Calculated properties

We ran r2SCAN on monoclinic Bi1 Ga4 N4 Ti7 (Cm, no. 8) (closely spaced dopants) and found that its shortest distance between the two Bi atoms is 3.408 Å.

We ran r2SCAN on triclinic Bi1 Pt14 Si20 (P1, no. 1) (distant pair) and found that its shortest distance between the two Bi atoms is 4.643 Å.

When orthorhombic Bi1 Hf9 Si5 (Cmmm, no. 65) (closely spaced dopants) is calculated with r2SCAN, the shortest distance between the two Bi atoms is 2.862 Å.

When Sc7BiTe2Se2 (P1) (middle pair) is calculated with PBEsol, the shortest distance between the two Bi atoms is 3.815 Å.